Ir3PdSc4 in P4/mmm; r²SCAN; magnitude of e²qQ/h at the Pd site 27.1 MHz; highest pure quadrupole resonance frequency of palladium 8.13 MHz
C3Ge3Sc4Ti2 in C2/c; r²SCAN; average Bader volume of Sc 10.5 Å³; average Bader volume of Ti 9.4 Å³; average Bader volume of Ge 25.3 Å³; average Bader volume of C 15.9 Å³
ClGaPo in Pnnm; r2SCAN+rVV10; E_form -0.79 eV per atom
Al3EuGa in I4mm; r²SCAN; mean Bader effective charge Q_B of Eu 1.24 e; mean Bader effective charge Q_B of Ga -2.10 e; mean Bader effective charge Q_B of Al 0.29 e
La2Pt4Sr3Zn2 in P-3m1; r2SCAN+rVV10; number of electrons in occupied 5d states per La atom 2.1; normalized first moment of the occupied La 5d projected density of states about E_F -2.20 eV; number of electrons in occupied 4f states per La atom 0.2; normalized first moment of the occupied La 4f projected density of states about E_F -2.86 eV; number of electrons in occupied 5d states per Pt atom 9.3; normalized first moment of the occupied Pt 5d projected density of states about E_F -3.23 eV
C12H24CuN10O8 in P-1; r2SCAN+rVV10; density-of-states mass of conduction electrons 10 m_0; 300 K effective density of conduction-band states N_C 8.3e+20 per cm³; energy of the next same-spin conduction band above the lowest conduction band 0.81 eV; energy separation to the opposite-spin conduction band minimum 0.79 eV; valence band DOS mass 14 m_0; valence band effective density of states N_v at 300 K 1.3e+21 per cm³
BiCa in P63/mmc; r2SCAN+rVV10; E_form -0.94 eV per atom
Co4Nb2O9 in P-3c1; r2SCAN+U; niobium electric field gradient (V_zz) 5.29 ×10²¹ V/m²; asymmetry parameter of the electric field gradient at Nb 0.00; magnitude of e²qQ/h at the Nb site 40.9 MHz; highest pure quadrupole resonance frequency of niobium 6.82 MHz